Formula	Symmetry	Functional	Highest magnetic moment on any atom [μB]	Volume magnetization μ0M [T]	Magnitude of the spin polarization at the Fermi level [%]	FM stabilisation energy against the most favourable competing order [meV per magnetic atom]
Cu2RuWO6	P-1	r²SCAN	0.33	0.10	100	11